trigonal titanium cadmium oxide (Ti<sub>2</sub>Cd<sub>2</sub>O) [P-3m1, No. 164]; r2SCAN; formation energy: -1.1 eV/atom
monoclinic SrCa<sub>2</sub>B<sub>12</sub>O<sub>21</sub> [Pm, No. 6]; r2SCAN; formation energy: -2.8 eV/atom
monoclinic bismuth scandium oxide (BiScO<sub>4</sub>) [P2/c, No. 13]; HSE06; formation energy: -2.0 eV/atom
tetragonal ruthenium aluminum silicide (Ru<sub>2</sub>AlSi<sub>2</sub>) [P4/mmm, No. 123]; r2SCAN; formation energy: -0.7 eV/atom
orthorhombic nickel iridium germanide (NiIrGe<sub>2</sub>) [Pmn2<sub>1</sub>, No. 31]; r2SCAN+rVV10; formation energy: -0.3 eV/atom
orthorhombic silver palladium sulfide (AgPd<sub>3</sub>S<sub>4</sub>) [Cmmm, No. 65]; r2SCAN; formation energy: -0.3 eV/atom
hexagonal ordered BeSe<sub>0.5</sub>S<sub>0.5</sub> [P6<sub>3</sub>mc, No. 186]; HSE06; formation energy: -1.0 eV/atom
tetragonal Tl<sub>2</sub>Sr<sub>2</sub>TiNb<sub>2</sub>O<sub>10</sub> [I4/mmm, No. 139]; PBEsol; formation energy: -2.6 eV/atom